{"compound": "Mg2SSe", "space_group": "C2/c", "method": "PET-MAD-S 1.6 (machine-learned potential)", "energy difference ΔE with respect to the Pmmn ordered configuration [meV/atom]": 0.306}